First-principles data

amorphous InGaZnO4 of low density (5.24 g/cm³), Zn atom (bonded to 3 O at 1.86 to 1.97 Å), defect-free, quenched sample 8 by DFT (r2SCAN) (remark: such values missed their lab check; a learned potential made the glass) → ⁶⁷Zn C_Q 53.1 MHz, η_Q 0.44